Q: What does r2SCAN with HSE06 band edges give for manganese incorporated on the zinc sublattice in Zn4V2O9 in P2_1 (site 2a at 0.28 0.7 0.39)?
A: The transition level above valence band (+4/+3) is 0.42 eV, the transition level below conduction band (+4/+3) is 3.57 eV, the transition level above valence band (+3/+2) is 0.79 eV, the transition level below conduction band (+3/+2) is 3.21 eV, the transition level above valence band (+2/+1) is 1.16 eV and the transition level below conduction band (+2/+1) is 2.83 eV.

Task: estimate the r2SCAN with HSE06 band edges result for phosphorus incorporated on the carbon sublattice in rhombohedral aluminum carbide in R-3m (site 3a at 0 0 0).
Answer: transition level above valence band (+1/0) 2.09 eV and transition level below conduction band (+1/0) 0.07 eV

Q: What does DFT-HSE06 give for cobalt incorporated on the carbon sublattice in 3C-silicon carbide in F-43m (remark: further charges may be stable)?
A: The transition level above valence band (+2/+1) is 0.74 eV, the transition level below conduction band (+2/+1) is 1.49 eV and the transition level below conduction band (+1/0) is 0.04 eV.

Q: What does PBE0 give for an aluminum vacancy in θ-alumina (remark: the host may rearrange around v_Al(+1))?
A: The transition level above valence band (+1/0) is 1.25 eV.